Si (Fd-3m, no. 227), ordered alloy with Sn substituting for 1 of 8 Si atoms, neutral Si7Sn cell of symmetry P-43m, in shear on (111) along [11-2], other stresses relaxed by RPBE => true shear stress τ at γ = 21% 5.89 GPa, true shear stress τ at γ = 24.5% 6.09 GPa, true shear stress τ at γ = 28% 6.18 GPa, true shear stress τ at γ = 31.5% 6.00 GPa
AlN (P6₃mc, no. 186), ordered alloy with Si substituting for 1 of 8 N atoms, wurtzite structure, neutral Al8N7Si cell of symmetry P3m1, in shear on (10-10) along [-12-10], other stresses relaxed by r2SCAN => true shear stress τ at γ = 21% 11.8 GPa, true shear stress τ at γ = 24.5% 12.7 GPa, true shear stress τ at γ = 26.6% 12.9 GPa, true shear stress τ at γ = 27.4% 12.9 GPa, true shear stress τ at γ = 28% 12.9 GPa, true shear stress τ at γ = 28.9% 12.6 GPa
Ta (Im-3m, no. 229), in shear on (112) along [11-1], other stresses relaxed by r2SCAN => true shear stress τ at γ = 1.4% 0.80 GPa, true shear stress τ at γ = 3.5% 2.10 GPa, true shear stress τ at γ = 7% 4.00 GPa, true shear stress τ at γ = 8.8% 4.64 GPa, true shear stress τ at γ = 9.6% 4.74 GPa, true shear stress τ at γ = 10.5% 4.67 GPa
CoSi₂ (Fm-3m, no. 225), fluorite-type structure, in shear on (111) along [-1-12], other stresses relaxed by PBEsol (remark: past the first instability in r2SCAN) => true shear stress τ at γ = 14% 6.02 GPa, true shear stress τ at γ = 17.5% 7.07 GPa, true shear stress τ at γ = 21% 8.86 GPa, true shear stress τ at γ = 24.5% 10.5 GPa, true shear stress τ at γ = 28% 13.1 GPa, true shear stress τ at γ = 31.5% 15.9 GPa
TiN (Fm-3m, no. 225), in shear on (110) along [001], other stresses relaxed by r2SCAN => true shear stress τ at γ = 1.4% 2.58 GPa, true shear stress τ at γ = 3.5% 6.41 GPa, true shear stress τ at γ = 7% 12.7 GPa, true shear stress τ at γ = 10.5% 19.0 GPa, true shear stress τ at γ = 14% 25.5 GPa, true shear stress τ at γ = 17.5% 32.2 GPa
CeO₂ (Fm-3m, no. 225), fluorite-type structure, in shear on (111) along [11-2], other stresses relaxed by r2SCAN (remark: past the first instability in r2SCAN) => true shear stress τ at γ = 21% 14.3 GPa, true shear stress τ at γ = 24.5% 15.8 GPa, true shear stress τ at γ = 28% 16.5 GPa, true shear stress τ at γ = 31.5% 16.2 GPa, true shear stress τ at γ = 35% 13.4 GPa
C (P6₃/mmc, no. 194), graphitic structure, in shear on (0001) along [2-1-10], other stresses relaxed by optB88-vdW (remark: so low a stress is rough, and there may be a later peak) => true shear stress τ at γ = 1.4% 0.05 GPa, true shear stress τ at γ = 3.5% 0.12 GPa, true shear stress τ at γ = 7% 0.20 GPa, true shear stress τ at γ = 8.8% 0.22 GPa, true shear stress τ at γ = 9.6% 0.22 GPa, true shear stress τ at γ = 10.5% 0.21 GPa
GaN (P6₃mc, no. 186), ordered alloy with In substituting for 1 of 6 Ga atoms, wurtzite structure, neutral Ga5InN6 cell of symmetry P31m, in shear on (10-10) along [-12-10], other stresses relaxed by PBEsol => true shear stress τ at γ = 21% 15.5 GPa, true shear stress τ at γ = 24.5% 16.4 GPa, true shear stress τ at γ = 28% 16.5 GPa, true shear stress τ at γ = 29.8% 16.3 GPa, true shear stress τ at γ = 31.5% 15.9 GPa
Si₃N₄ (P6₃/m, no. 176), β-Si3N4-type structure, in shear on (0001) along [-12-10], other stresses relaxed by PBEsol => true shear stress τ at γ = 1.4% 1.35 GPa, true shear stress τ at γ = 3.5% 3.37 GPa, true shear stress τ at γ = 7% 6.67 GPa, true shear stress τ at γ = 10.5% 9.88 GPa, true shear stress τ at γ = 14% 13.0 GPa, true shear stress τ at γ = 17.5% 16.0 GPa
LiNbO3 (R3c), LiNbO3-type structure, in shear on (0001) along [1-100], other stresses relaxed by r2SCAN => true shear stress τ at γ = 15% 6.26 GPa, true shear stress τ at γ = 15.8% 6.30 GPa, true shear stress τ at γ = 16.6% 6.15 GPa, true shear stress τ at γ = 17.5% 6.00 GPa
RuAl (Pm-3m, no. 221), under a constant hydrostatic pressure of 8 GPa, in shear on (110) along [001], other stresses relaxed, stress and strain counted from the hydrostatic state by PBEsol => true shear stress τ at γ = 1.4% 2.10 GPa, true shear stress τ at γ = 3.5% 5.20 GPa, true shear stress τ at γ = 7% 10.1 GPa, true shear stress τ at γ = 10.5% 14.3 GPa, true shear stress τ at γ = 14% 17.6 GPa, true shear stress τ at γ = 17.5% 19.9 GPa
Ge (Fd-3m, no. 227), in shear on (110) along [1-10], other stresses relaxed by RPBE => true shear stress τ at γ = 21% 5.28 GPa, true shear stress τ at γ = 24.5% 5.54 GPa, true shear stress τ at γ = 28% 5.62 GPa, true shear stress τ at γ = 31.5% 5.59 GPa, true shear stress τ at γ = 35% 5.46 GPa
NiSi (Pnma, no. 62), MnP-type structure, axes b < a < c, in shear on (101) along [010], other stresses relaxed by PBEsol (remark: not well converged with the k-mesh, so an early peak may not be real; past the peak, where the crystal may have given way) => true shear stress τ at γ = 11.8% 11.8 GPa
TaN (P-6m2, no. 187), WC-type structure, in shear on (10-10) along [0001], other stresses relaxed by r2SCAN => true shear stress τ at γ = 15.4% 27.5 GPa, true shear stress τ at γ = 17.5% 26.9 GPa, true shear stress τ at γ = 21% 24.4 GPa
InP (F-43m, no. 216), under a constant hydrostatic tension of 2 GPa, in shear on (111) along [11-2], other stresses relaxed, stress and strain counted from the hydrostatic state by PBEsol => true shear stress τ at γ = 1.4% 0.35 GPa, true shear stress τ at γ = 3.5% 0.85 GPa, true shear stress τ at γ = 7% 1.60 GPa, true shear stress τ at γ = 10.5% 2.25 GPa, true shear stress τ at γ = 14% 2.80 GPa, true shear stress τ at γ = 17.5% 3.26 GPa
MgO (Fm-3m, no. 225), in shear on (111) along [11-2], other stresses relaxed by PBEsol (remark: past the first instability in r2SCAN) => true shear stress τ at γ = 21% 21.7 GPa, true shear stress τ at γ = 24.5% 23.9 GPa, true shear stress τ at γ = 28% 25.6 GPa, true shear stress τ at γ = 31.5% 26.9 GPa, true shear stress τ at γ = 35% 27.6 GPa, true shear stress τ at γ = 38.5% 27.8 GPa
Ga₂O₃ (C2/m, no. 12), β-gallia-type structure, axes b < c < a, β = 104°, in shear on (001) along [010], other stresses relaxed by PBEsol => true shear stress τ at γ = 12.2% 3.25 GPa, true shear stress τ at γ = 14% 1.82 GPa
SiC (P6₃mc, no. 186), 4H polytype, in shear on (0001) along [1-100], other stresses relaxed by r2SCAN => true shear stress τ at γ = 1.4% 2.42 GPa, true shear stress τ at γ = 3.5% 6.02 GPa, true shear stress τ at γ = 7% 11.8 GPa, true shear stress τ at γ = 10.5% 17.2 GPa, true shear stress τ at γ = 14% 22.1 GPa, true shear stress τ at γ = 17.5% 26.3 GPa
TiSi₂ (Fddd, no. 70), C54 structure, axes b < a < c, in shear on (011) along [0-11], other stresses relaxed by r2SCAN => true shear stress τ at γ = 1.4% 1.97 GPa, true shear stress τ at γ = 3.5% 4.85 GPa, true shear stress τ at γ = 7% 9.21 GPa, true shear stress τ at γ = 10.5% 13.3 GPa, true shear stress τ at γ = 14% 16.8 GPa, true shear stress τ at γ = 17.5% 18.9 GPa
GaAs (F-43m, no. 216), ordered alloy with Sb substituting for 1 of 4 As atoms, neutral Ga4As3Sb cell of symmetry P-43m, in shear on (111) along [11-2], other stresses relaxed by RPBE => true shear stress τ at γ = 1.4% 0.40 GPa, true shear stress τ at γ = 3.5% 0.99 GPa, true shear stress τ at γ = 7% 1.86 GPa, true shear stress τ at γ = 10.5% 2.62 GPa, true shear stress τ at γ = 14% 3.24 GPa, true shear stress τ at γ = 17.5% 3.74 GPa